Computed values

When lithium on a lattice site (LiC) in rhombohedral graphite (C) (R-3m) (on 1 of 50 sublattice sites) is calculated with PET-OMat-S (machine-learned potential) (remark: doubtful: it includes the strain energy of another functional's geometry), the substitution energy E_sub is 6.16 eV.